compound, space group, system, functional, remark, EA [eV]
(10-10) CsK2Sc(PO4)2 surface, P-3m1, "terminated by K (out of KPO), with O, PO (out of KPO) and 2 O beneath, from the bulk band edges", HSE, -, -0.3
(110) RhSbO4 surface, I41md, "terminated by 2 O, with RhSb beneath, from the bulk band edges", HSE, -, 5.5
(100) MnB4O7 surface, Cmcm, "O-terminated, with B beneath, from the bulk band edges", r²SCAN+U, -, 3.8
(010) Ag2CdSnTe3S surface, Cm, "CdSnTeS-terminated, with Ag beneath, from the bulk band edges", HSE, -, 4.7
(110) CdSO4 surface, Cmcm, "O-terminated, with S and 2 O beneath, from the bulk band edges", HSE, -, 5.8
CaZn2F6, P-31m, "(10-10) surface, ending in 2 F over Zn, from the bulk band edges", r²SCAN, -, 2.6
Cu3PO4, P-3m1, "(10-12) surface, ending in 2 O (out of Cu2O2) over Cu, P, half a plane of O, 2 Cu (out of Cu2O2) and O, from the bulk band edges", HSE, -, 4.5
(101) Ho(TeO3)Cl surface, Pnma, "O-terminated, with Te and Cl beneath, from the bulk band edges", HSE, 4f levels left out, 2.8
(001) alpha-FeP4 surface, P21/c, "P-terminated, with 2 P and P beneath, from the bulk band edges", HSE, -, 3.7
Sr3GaP3, Cmce, "(201) surface, ending in Sr over P, Sr, P, Ga, Sr, P and Sr, from the bulk band edges", HSE, -, 2.2
(100) Ag2HgSiSe2S2 surface, C2, "terminated by a half layer of Ag, with Se beneath, from the bulk band edges", HSE, -, 4.2
(001) InSb2S4F surface, C2/m, "S-terminated, with In beneath, from the bulk band edges", r²SCAN+rVV10, -, 4.5
Mg3HgS4, Pmn21, "(100) surface, ending in MgHgS2 over Mg2S2, from the bulk band edges", r²SCAN, -, 4.0
(010) BaBOF3 surface, P21/c, "F-terminated, with B beneath, from the bulk band edges", HSE, -, 1.9
(10-11) Sr2Ca(PO4)2 surface, R-3m, "terminated by a half layer of Ca, with Sr beneath, from the bulk band edges", r²SCAN, -, -1.1
WSb2O6, P-1, "(001) surface, ending in 4 O over 4 Sb, from the bulk band edges", HSE, -, 5.2
(10-10) LiPdGaF6 surface, P-31c, "terminated by a half layer of Pd2F4, with LiGaF4 beneath, from the bulk band edges", HSE, -, 4.7
(100) PbPo surface, Fm-3m, "PbPo-terminated, with PbPo beneath, from the bulk band edges", r²SCAN+rVV10, -, 4.2
Ga3AlO6, R-3, "(0001) surface, ending in Ga over 3 O and Al, from the bulk band edges", r²SCAN, -, 2.7
(0001) YOCl surface, R-3m, "Cl-terminated, with Y beneath, from the bulk band edges", r²SCAN+rVV10, -, 3.5
walstromite (BaCa2Si3O9), -, "(010) surface plane, terminated by O (out of SiO), with BaO, Si (out of SiO) and O beneath, from the bulk band edges", r²SCAN, -, 1.2
(110) Fe(BF4)F surface, C2/c, "F-terminated, with BF beneath, from the bulk band edges", r²SCAN+U, -, 3.7
Mg2OSe, Pmmn, "(100) surface, ending in Mg2OSe over Mg2OSe, from the bulk band edges", r²SCAN, -, 1.9
(21-31) Y3ZrO6 surface, R-3, "O-terminated, with Zr beneath, from the bulk band edges", r²SCAN, -, 2.6
(10-10) LiTaO2 surface, P63/mmc, "terminated by Ta (out of TaO2), with 2 O (out of TaO2) and 2 Li beneath, from the bulk band edges", r²SCAN, -, 1.9
(110) Sr2FeSbO6 surface, I4/m, "Sr2O2-terminated, with O beneath, from the bulk band edges", HSE, -, 1.2
(100) C2H3KS3 surface, P21/c, "H-terminated, with 2 H, C and 2 S beneath, from the bulk band edges", r²SCAN+rVV10, -, 2.5
LiZn(CO3)(OH), Pmn21, "(010) surface, ending in O over Zn, from the bulk band edges", HSE, -, 2.2
(001) NaBC4O8 surface, Cmcm, "O-terminated, with O and C beneath, from the bulk band edges", HSE, -, 3.6
(100) BaLaMgRuO6 surface, I-4, "terminated by 2 O, with BaLaMgRuO2 beneath, from the bulk band edges", r²SCAN, -, 4.4
(01-12) LiHF2 surface, R-3m, "F-terminated, with LiH beneath, from the bulk band edges", r²SCAN, -, 0.2
(121) DyFeO3 orthoferrite surface, -, "O-terminated, with 2 O, O and O beneath, from the bulk band edges", r²SCAN+U, 4f levels left out, 3.9